A neutral N vacancy (next to 6 Hf) in Hf4NbC2N3 (C2/m) (30-atom cell) was studied in r2SCAN meta-GGA, where its density of states within about 0.4 eV of the Fermi energy equals 0.279 states/eV per atom. Within PET-OMat-S (machine-learned potential), the neutral Sr vacancy (12-fold site) in Pd4Sb4Sr3 (Pmmm) (33-atom cell, from the pure elements) is found to have a ΔE_f of 3.23 eV. Within r2SCAN meta-GGA, neutral interstitial N in Mg11NiSr (P-1) (26-atom cell) is found to have a greatest distance moved by any host atom of 0.176 angstrom. The (010) surface of Ga5AlN3Sb3 (Cm) (5.6 Å film) was studied in HSE06 hybrid DFT, where its calculated min. direct gap equals 1.510 eV. ordered Ba0.5Sr0.5As2F8 (C2/m) was studied in SevenNet-l3i5+D3(BJ) (machine-learned potential) (remark: doubtful: the cell and its end members may not have kept one structure), where its energy of mixing ΔE_mix (reference states: BaAs2F8 and SrAs2F8, both in space group C2/m) equals 1.116 meV/atom. Within DFT-LDA, the neutral Bi vacancy in Ag2BiCs4P (Amm2) (32-atom cell, from the pure elements) (remark: doubtful: it includes the strain energy of another functional's geometry) is found to have a ΔE_f of 3.04 eV. Within SevenNet-l3i5 (machine-learned potential), the neutral Mg vacancy in BiMg2O4 (I41/amd) (28-atom cell, from the pure elements) is found to have a ΔE_f of 6.66 eV. Within r2SCAN meta-GGA, Ca replacing Mg (site 2 of 2) in Mg4ScSe5 (I4/mmm) (1 in 20) is found to have a unit-cell edge length a of 3.869 angstrom, a length of lattice vector c of 27.69 angstrom, an avg. dopant–NN distance (6 neighbors) of 2.861 angstrom and an atomic volume change ΔΩ/Ω_0 of 0.804 %. Within HSE06 hybrid DFT, an AlCu2Ni(100) slab (I-4m2) (5.4 Å film) is found to have an electron work function of 4.45 eV. The neutral O vacancy (next to 1 Nb and 1 Ti) in K3Nb2O9Ti (P-3m1) (30-atom cell, from the pure elements) was studied in MS1 (remark: doubtful: it includes the strain energy of another functional's geometry), where its ΔE_f equals -0.36 eV. Within DFT (PBEsol), Au replacing Rh in Pd13Rh2 (P-1) (1 in 4) is found to have a unit-cell edge length a of 4.743 angstrom, a unit-cell parameter b of 6.129 angstrom, a length of lattice vector c of 8.211 angstrom, an avg. dopant–NN distance (12 neighbors) of 2.756 angstrom and an atomic volume change ΔΩ/Ω_0 of 0.806 %. Cu2CdSnS4 (Pmn21) was studied in GW (G0W0 from r2SCAN), where its calculated energy gap between occupied and unoccupied states equals 0.330 eV. Within HSE06 hybrid DFT, Sb replacing Ag in AgTi2 (I4/mmm) (1 in 9) is found to have a density of states within about 0.4 eV of the Fermi energy of 0.555 states/eV per atom. Within HSE06 hybrid DFT, the neutral As vacancy in AsRh5Ti (P4/mmm) (28-atom cell) is found to have a density of states within about 0.4 eV of the Fermi energy of 0.575 states/eV per atom. Within DFT (PBEsol), the neutral S vacancy (site 2 of 2) in AsGeLa4S2 (P2/m) (32-atom cell) is found to have a density of states within about 0.4 eV of the Fermi energy of 0.423 states/eV per atom. The (110) surface of MnP-type IrSi (Pnma) (7.0 Å film) was studied in PET-MAD-S 1.6 (machine-learned potential), where its surface energy γ equals 2.23 J/m².